O-transfer step from adsorbed MoO$_2$Cl$_2$ to the Mo(110) surface, MoO$_2$Cl$_2$* → MoOCl$_2$* + O* by harmonic transition-state theory on rev-vdW-DF2 (remark: this method missed its lab check on barriers; the saddle has no imaginary mode on a rigid slab; it probably has a faster way to split; further bonds break past the saddle) => log10 k$_{fwd}$ (s⁻¹) at 200 °C 9.7, log10 k$_{fwd}$ (s⁻¹) at 300 °C 10.2, log10 k$_{fwd}$ (s⁻¹) at 400 °C 10.6, log10 of the site-normalized backward rate constant in s⁻¹ at unit coverages, 300 °C 7.1, log₁₀ of the surface reaction probability per collision from the gas phase at 300 °C 0.0
splitting of adsorbed CO into adsorbed carbon and oxygen atoms on the (10$\bar{1}$5) surface of ruthenium already carrying 14.8 oxygen atoms per square nanometer, 1.35 nm² surface supercell by harmonic transition-state theory on rev-vdW-DF2 (remark: this method missed its lab check on clean surfaces' barriers; the barrier may be too high, as the path starts above the reactants' lowest state; the surface itself rearranges; the layer rearranges into a higher form than its reference, and a lower one may exist; the search may have missed a lower arrangement of the layer) => log10 k$_{fwd}$ (s⁻¹) at 200 °C -22.7, log10 k$_{fwd}$ (s⁻¹) at 300 °C -16.7, log10 k$_{fwd}$ (s⁻¹) at 400 °C -12.4, log10 γ (reaction probability per gas-phase collision with the surface, no blocking by the layer, 300 °C) -22.6